First-principles data

Crystal & System & Functional & Remark & Activation barrier relative to the adsorbed state [eV] & ETS relative to the separated reactants [eV] & Reverse activation barrier relative to the adsorbed products [eV] \\
\hline
Si(100)-(2×1), with one H on each dimer atom & etch step (*Ge)(*Si)(*SiH)SiF + HF(g) + H2O(g) → (*Ge)(*Si)SiF2 + *SiH2 + H2O(g) (HF breaking the Si-Si dimer bond, with H2O as the proton's relay; Ge in place of one of the site's Si neighbours), 1.18 nm² cell & rev-vdW-DF2//r²SCAN+rVV10 & r2SCAN+rVV10 missed its lab check on barriers & 1.03 & 0.29 & 1.91 \\